{"compound": "lanthanum oxysulfide", "space_group": "Amm2", "method": "an independent-particle absorption spectrum (r2SCAN, shifted to G0W0's gap)", "remark": "on G0W0's gap", "Abbe value": 30.0, "theoretical maximum solar cell efficiency for a film 500 nm thick [%]": 0.0, "α(315 nm) [per μm]": 0.00, "birefringence value (Δn) at λ = 315 nm": 0.114, "real refractive index (315 nm)": 2.30, "experiment": "La2O2S (hexagonal, P-3m1): refractive index = 2.2 (single crystal)"}
{"compound": "yttrium scandate", "space_group": "R3c", "method": "r2SCAN with independent particles and HSE06's gap", "Abbe value": 42.1}
{"compound": "LiAlCl4", "space_group": "I-4", "system": "gap: HSE06, wavelength: 589, thickness: 500", "method": "an independent-particle absorption spectrum (r2SCAN+rVV10, shifted to HSE06's gap)", "Abbe value": 52.5}
{"compound": "calcium nitride hydride", "space_group": "R-3m", "system": "gap: HSE06, wavelength: 589, thickness: 500", "method": "an independent-particle absorption spectrum (r2SCAN, shifted to HSE06's gap)", "Abbe value": 10.9}
{"compound": "sodium silver tantalum oxide (NaAgTa2O6)", "space_group": "R3", "system": "gap: HSE06, wavelength: 1310, thickness: 500", "method": "an independent-particle absorption spectrum (r2SCAN, shifted to HSE06's gap)", "Abbe value": 22.7}
{"compound": "behierite (tantalum borate)", "method": "r2SCAN with independent particles and HSE06's gap", "Abbe value": 40.3}
{"compound": "CsPb2Ta3O10", "space_group": "Amm2", "system": "gap: HSE06, wavelength: 589, thickness: 500", "method": "an independent-particle absorption spectrum (r2SCAN, shifted to HSE06's gap)", "Abbe value": 29.2}
{"compound": "SrBr2O4", "space_group": "Fddd", "system": "gap: HSE06, wavelength: 589, thickness: 500", "method": "an independent-particle absorption spectrum (r2SCAN, shifted to HSE06's gap)", "Abbe value": 21.7}
{"compound": "TlNbWO6", "space_group": "Ima2", "system": "gap: HSE06, wavelength: 589, thickness: 500", "method": "an independent-particle absorption spectrum (r2SCAN, shifted to HSE06's gap)", "Abbe value": 19.0}